Calculated properties

formula; space group; case; method; remark; result
niobium monocarbide; Fm-3m; Ti_{Nb} center; r2SCAN; -; "net Bader charge of titanium 1.77 e; atomic magnetic moment of titanium 0 μB; relaxation volume ΔV_rel -2.1 Å³; shortest Ti-C interatomic distance 2.20 Å"
bare Ir(111) slab; -; Ti atom (bonded to 4 O, and to Ir of the surface) of intact adsorbed Ti(OMe)4, coverage 0.98 × 10¹⁴ cm⁻²; r2SCAN on r2SCAN+rVV10 geometries; -; "Bader atomic charge q(Ti) in the electronic ground state 2.03 e; Bader charge of Ti with the core hole (hole charge included) 1.70 e; change in adsorbate Bader electron population from the ground state to the core-hole state (overestimates electron transfer) 1.07"
Ti3AlC(001)/m-HfO2(001)/Ti3AlC(001) stack; -; "Ti atom (bonded to 2 C at 2.12 to 2.17 Å, 1 O at 2.13 Å and 2 Al at 2.78 to 2.92 Å; bonded to the added C; in the electrode's outer plane) at interstitial C (0.5 Å outside the electrode's outer plane) in a stack"; r2SCAN; "one small model of the interface; the stack's own moments are left out"; net atomic charge of Ti from Bader analysis of the ground state 1.29 e
bare anatase TiO2(101); -; "surface Ti atom (bonded to 5 O, and to Br of the adsorbate; 0.8 Å below the adsorbate-free surface's top heavy atom) beside intact adsorbed HBr, coverage 0.86 per nm²"; r2SCAN on r2SCAN+rVV10 geometries; at best metastable, as a reacted form is lower; "Bader atomic charge q(Ti) in the electronic ground state 2.26 e; Bader charge of Ti with the core hole (hole charge included) 2.06 e"